Calculated properties

According to r²SCAN, cesium scandium selenide (CsSc₄Se₆) [P2/m] has a shear modulus G of 21 GPa and a Young's modulus of elasticity of 52 GPa.

Experiment gives LiO3Ta (R3c) a shear modulus of 92.02 GPa (trigonal, 298 K, Hill average of single-crystal elastic constants) and a Young's modulus of 200 GPa (approximate value). At the r²SCAN level, LiNbO3-type LiO₃Ta shows a shear modulus G of 93 GPa and a Young's modulus of elasticity of 226 GPa.